First-principles data

4H-SiC, doped with 10^17.8 cm⁻³ Al, grown at 1600 °C with anion share 1 and 10^−1 bar of hydrogen, annealed at 1200 °C; HSE06 defect energies in mass action (remark: hydrogen from H2 or its compound with the anion, whichever gives it the lower chemical potential; an upper limit); log10 of the compensating charge per cm³: 12
21 µm thick 3C-C layer with a doping concentration of 2 × 10¹⁵ cm⁻³; Golden-rule ionisation rates on PBE orbitals with energies corrected to HSE06; holes' ionisation threshold: 7.74 eV
niobium dioxide bromide (space group Ama2, #40); r2SCAN+rVV10; density: 4.40 g/cm³; energy above competing phases: 35 meV/atom; cohesive energy: 5.83 eV/atom
F4 O1 Rb2 Sn1 (space group P4/mmm, #123); r2SCAN+rVV10; formation energy: -2.79 eV/atom
Ca2IrBe (space group P-3m1), (10-10) surface; r²SCAN; work function: 2.38 eV
Al1 Ba1 H1 Si1 (space group P3m1, #156); r2SCAN+rVV10; density: 3.83 g/cm³; energy above competing phases: -77 meV/atom; cohesive energy: 3.84 eV/atom
CuI (Li doping 10^15.1/cm³, Cd doping 10^15/cm³, growth temp. 200°C, anion share 0.85); HSE (33% exact exchange) defect energies with mass action; log10 of the holes per cm³: 20.24; log10 of the solubility per cm³: 20.25; supersaturation: -0.222 eV
D022 HfGa3 (space group I4/mmm, #139), (101) facet; r²SCAN; work function: 4.47 eV